DFT results

La4BBrCl4(1 0 0) surface [#12], 8.6 Å film / r2SCAN meta-GGA / mean NN distance 2.824 Å / distance between the top and bottom atomic planes of the slab 5.963 Å / shortest interatomic distance d_min 2.622 Å
Ta5Co(1 0 0) surface [#12], 4.8 Å film / DFT (PBEsol) / mean NN distance 2.603 Å / distance between the top and bottom atomic planes of the slab 2.752 Å / shortest interatomic distance d_min 2.579 Å
Pt4NiCu4, (001)-oriented film, about 7 Å thick (on the ordered crystal's own axes), with Li for the outermost Cu / DFT (PBEsol) / mean NN distance 2.543 Å / thickness d from the bottommost to the topmost atom 5.857 Å / dNN between a substituted site and the rest of the film 2.596 Å
Fe5Co6Ga(0 0 1) surface [#71], 17.9 Å film / DFT (PBEsol) / mean NN distance 2.397 Å / distance between the top and bottom atomic planes of the slab 15.98 Å / shortest interatomic distance d_min 2.325 Å
AgSn5(1 0 0) surface [#65], 7.5 Å film / r2SCAN meta-GGA / mean NN distance 2.966 Å / distance between the top and bottom atomic planes of the slab 5.239 Å / shortest interatomic distance d_min 2.805 Å
Cu2InFeSe4(1 0 0) surface [#121], 8.5 Å film / r2SCAN meta-GGA / mean NN distance 2.388 Å / distance between the top and bottom atomic planes of the slab 8.134 Å / shortest interatomic distance d_min 2.288 Å
YbB12 [Fm-3m], (001) surface, 11.2 Å film / r2SCAN meta-GGA / mean NN distance 1.757 Å / distance between the top and bottom atomic planes of the slab 9.711 Å / shortest interatomic distance d_min 1.635 Å
Cr5Mn, (100) film, about 13 Å thick ({100} on the underlying cubic axes), with Fe for the outermost Cr / DFT (PBEsol) (remark: doubtful) / mean NN distance 2.400 Å / thickness d from the bottommost to the topmost atom 11.05 Å / dNN between a substituted site and the rest of the film 2.373 Å
RhZnSb [F-43m], (110) surface, 17.1 Å film / r2SCAN meta-GGA / mean NN distance 2.586 Å / distance between the top and bottom atomic planes of the slab 15.22 Å / shortest interatomic distance d_min 2.489 Å
NpCl3(0001) surface [#176], 4.2 Å film / DFT (PBEsol) / mean NN distance 2.704 Å / distance between the top and bottom atomic planes of the slab 2.975 Å / shortest interatomic distance d_min 2.704 Å
Fe2Ni3Cu [P4/mmm], (110) surface, 5.3 Å film / r2SCAN meta-GGA / mean NN distance 2.453 Å / distance between the top and bottom atomic planes of the slab 3.539 Å / shortest interatomic distance d_min 2.437 Å
Sc2RuSn [P4/mmm], (110) surface, 4.5 Å film / r2SCAN meta-GGA / mean NN distance 2.725 Å / distance between the top and bottom atomic planes of the slab 2.287 Å / shortest interatomic distance d_min 2.577 Å
Zr6Zn5In [Immm], (001) surface, 13.1 Å film / r2SCAN meta-GGA / mean NN distance 2.877 Å / distance between the top and bottom atomic planes of the slab 11.46 Å / shortest interatomic distance d_min 2.826 Å
ScNi2Ga(1 1 0) surface [#225], 8.4 Å film / r2SCAN meta-GGA / mean NN distance 2.496 Å / distance between the top and bottom atomic planes of the slab 6.779 Å / shortest interatomic distance d_min 2.469 Å
PtPdTe4(1 1 0) surface [#12], 7.9 Å film / r2SCAN meta-GGA / mean NN distance 2.606 Å / distance between the top and bottom atomic planes of the slab 7.278 Å / shortest interatomic distance d_min 2.560 Å
Zr3W3N4(1 0 0) surface [#5], 7.8 Å film / r2SCAN meta-GGA / mean NN distance 2.081 Å / distance between the top and bottom atomic planes of the slab 6.565 Å / shortest interatomic distance d_min 2.007 Å
Ga2TeSe [C2/m], sheet, 2 layers / r2SCAN+D3(BJ) / mean NN distance 2.489 Å / thickness d from the bottommost to the topmost atom 13.40 Å / average spacing between neighboring layers 8.376 Å
ZrSe5 [#63], 2D sheet, 2 layers / r2SCAN+D3(BJ) / mean NN distance 2.545 Å / thickness d from the bottommost to the topmost atom 12.20 Å / average spacing between neighboring layers 6.905 Å
Hf2S3Se [#6], 2D sheet, 3 layers / HSE06+D3 / mean NN distance 2.552 Å / thickness d from the bottommost to the topmost atom 15.38 Å / average spacing between neighboring layers 6.172 Å
Mg2SSe [Pmmn], (010) surface, 5.3 Å film / DFT (PBEsol) / mean NN distance 2.572 Å / distance between the top and bottom atomic planes of the slab 3.103 Å / shortest interatomic distance d_min 2.509 Å
VPd2Au2(1 1 0) surface [#139], 3.9 Å film / r2SCAN meta-GGA / mean NN distance 2.617 Å / distance between the top and bottom atomic planes of the slab 2.047 Å / shortest interatomic distance d_min 2.448 Å
Ca4Zn3In(1 0 0) surface [#139], 10.4 Å film / r2SCAN meta-GGA / mean NN distance 3.069 Å / distance between the top and bottom atomic planes of the slab 8.183 Å / shortest interatomic distance d_min 3.010 Å
HfTaGe [P4/nmm], (001) surface, 7.4 Å film / r2SCAN meta-GGA / mean NN distance 2.733 Å / distance between the top and bottom atomic planes of the slab 4.912 Å / shortest interatomic distance d_min 2.711 Å
YOs2Si2 [I4/mmm], (100) surface, 8.2 Å film / r2SCAN meta-GGA / mean NN distance 2.507 Å / distance between the top and bottom atomic planes of the slab 6.362 Å / shortest interatomic distance d_min 2.344 Å